Computed values

Within DFT-HSE06, a vacant C site near the interface of SiO2 on 4H-SiC(11-20) (2.3 Å into the 4H-SiC from interface 1, at a site bonded to 4 Si) (remark: one site in one model; involves a charge that breaks a bond of the interface's own; this method missed its lab check) is found to have a vertical level above valence band of 4H-SiC (charge -1 to -2) of 3.52 eV, a relaxation energy after the vertical transition (charge -1 to -2) of 0.42 eV, a vertical level above valence band of 4H-SiC (charge -2 to -1) of 2.58 eV, a relaxation energy after the vertical transition (charge -2 to -1) of 0.52 eV and a mass-weighted displacement ΔQ between the charge states (-1/-2) of 1.7 amu^½ Å.